MnPt₈ (Immm) / DFT (r2SCAN) / log moment slope with log volume: 0.38 / hydrostatic bulk modulus: 250 GPa
V2S3 (P21/c) / DFT (r2SCAN) / log moment slope with log volume: 0.92 / hydrostatic bulk modulus: 69.3 GPa